| formula | case | method | remark | ¹⁷O quadrupolar coupling constant C_Q [MHz] |
|---|---|---|---|---|
| low-density non-crystalline InGaZnO$_4$ (mass density 5.53 g/cm³) | O atom (bonded to 1 In, 1 Ga and 1 Zn at 1.86 to 2.10 Å), pristine, quenched model 8 | LAK on r2SCAN geometries | such values missed their lab check; a learned potential made the glass | 3.97 |